Computed values

The (010) surface of KAuS5 (Ibam) (ending in S over 2 S and AuS2) was studied in r2SCAN meta-GGA, where its specific surface energy equals 0.15 J/m².